{"compound": "La2Ir4GaSn3", "space_group": "P-4m2", "method": "SevenNet-0 (machine-learned potential)", "minimum optical phonon frequency ω_min at the Γ point (imaginary modes negative) [cm-1]": 24.45}
{"compound": "rhombohedral Cl6FeMg", "space_group": "R-3", "system": "moments aligned ferromagnetically", "method": "SOGGA", "magnetic moment [μB/atom]": 0.25}
{"compound": "rhombohedral HgMgS2", "space_group": "R3m", "method": "PET-OMat-S (machine-learned potential)", "minimum optical phonon frequency ω_min at the Γ point (imaginary modes negative) [cm-1]": 45.56}
{"compound": "trigonal AsBaO6Rh", "space_group": "P-31c", "method": "MS0", "magnetic moment [μB/atom]": 0.22}
{"compound": "orthorhombic CoN3Sr3", "space_group": "Cmcm", "method": "r²SCAN", "volume per atom [A^3/atom]": 17.8}
{"compound": "orthorhombic AgPSe", "space_group": "Pnma", "system": "under biaxial strain of -1.6% in the (001) plane", "method": "MACE-MPA-0 (machine-learned potential)", "volume per atom [A^3/atom]": 22.8}
{"compound": "rhombohedral F6RuY", "space_group": "R-3m", "system": "at the lattice parameters of RuAuF6", "method": "GGA-PBEsol", "magnetic moment [μB/atom]": 0.12}
{"compound": "monoclinic Mn3O8Se", "space_group": "P2", "method": "SevenNet-l3i5 (machine-learned potential)", "remark": "not the ground state; without LO-TO splitting", "highest-frequency Γ mode without LO–TO splitting [cm-1]": 636}
{"compound": "tetragonal NiPt3", "space_group": "P4/mmm", "method": "HSE", "electronic DOS in a window of about ±0.2 eV centered on the Fermi energy [states/eV per atom]": 0.466, "near-E_F spin polarization [%]": -33.40, "maximum atom-resolved spin moment [μB]": 1.251}
{"compound": "tetragonal CuIrNi6", "space_group": "P4/mmm", "method": "HSE12", "magnetic moment [μB/atom]": 0.80}
{"compound": "Tm2PdPtBi2", "space_group": "P-4m2", "method": "PET-OMat-S (machine-learned potential)", "c44 [GPa]": 45.28, "Poisson's ratio from the Hill-averaged bulk and shear moduli": 0.290, "polycrystalline P-wave velocity [km s⁻¹]": 3.453, "v_t (polycrystal) [km s⁻¹]": 1.878, "Debye temperature Θ_D from the average sound velocity [K]": 213.5}
{"compound": "trigonal Pt2RhRu5", "space_group": "P3m1", "system": "+1.5% [11-20] uniaxial strain", "method": "r²SCAN", "average lateral strain [%]": -0.422}
{"compound": "SrAl2P2", "space_group": "P63/mmc", "method": "HSE", "volume per atom [A^3/atom]": 22.7}
{"compound": "MoS3SeW", "system": "nanosheet", "method": "HSE", "remark": "doubtful", "ionization energy [eV]": 6.28}
{"compound": "monoclinic FeSi", "space_group": "P21/c", "system": "+1.6% [100] uniaxial strain", "method": "LDA", "magnetic moment [μB/atom]": 0.39, "experiment": "unstrained FeSi (phase not stated): saturation moment per atom 0.1 μB (5 K, disordered alloy, per Fe atom, magnetisation measurements)"}
{"compound": "C10H6N4O4", "space_group": "Fmmm", "method": "r²SCAN", "remark": "doubtful: it includes the strain energy of another functional's geometry", "enthalpy of formation [eV atom⁻¹]": -0.35}